Within PET-OMat-S+D3(BJ) (machine-learned potential), Bi2InSbS6 (space group Cm) (remark: doubtful: the cell and its end members may not have kept one structure) is found to have an energy of mixing from BiSbS3 and BiInS3 in the Cm structure of -11.49 meV/atom.